compound	symmetry	functional	result
Y4CoBi	No. 15	DFT (r2SCAN)	magnetic polarization J 0.001 T; spin polarization ratio at the Fermi level 86 %
K3CeTa2O9	No. 164	DFT (r2SCAN)	magnetic polarization J 0.054 T; spin polarization ratio at the Fermi level -97 %
HfFe5P3	No. 11	DFT (r2SCAN)	magnetic polarization J 0.53 T; spin polarization ratio at the Fermi level -20 %
Cu2CrF6	No. 58	r2SCAN+U	magnetic polarization J 0.20 T; spin polarization ratio at the Fermi level 100 %
Y2ScAuC	No. 123	DFT (r2SCAN)	magnetic polarization J 0.032 T; spin polarization ratio at the Fermi level -25 %
C12H34Gd2N2O26P4	No. 2	r2SCAN+rVV10	magnetic polarization J 0.22 T
Na3ThPu2Se6	C2/m	r2SCAN+rVV10	magnetic polarization J 0.40 T; spin polarization ratio at the Fermi level 100 %
Li4ScUO6	C2	r2SCAN+U	magnetic polarization J 0.091 T
Rb2PuF7	No. 15	DFT (r2SCAN)	magnetic polarization J 0.22 T
Ni4Pt2Ga	No. 1	DFT (r2SCAN)	magnetic polarization J 0.36 T; spin polarization ratio at the Fermi level -44 %
CuC12N4H8Br2	No. 2	r2SCAN+rVV10	magnetic polarization J 0.037 T
Ba3YAl2O8	No. 13	DFT (r2SCAN)	magnetic polarization J 0.052 T